Simulation summary

ZrGeSi [Cmcm] was studied in r2SCAN meta-GGA, where its energy of formation equals -0.6 eV/atom.
Within r2SCAN meta-GGA, Sc3SeS2 [P63/mmc] is found to have an energy of formation of -2.0 eV/atom.
Bi2Fe2In2O9 [Pbam] was studied in r2SCAN+U, where its energy of formation equals -1.6 eV/atom.
Sc2BC2 [I4/mmm] was studied in r2SCAN meta-GGA, where its energy of formation equals -0.7 eV/atom.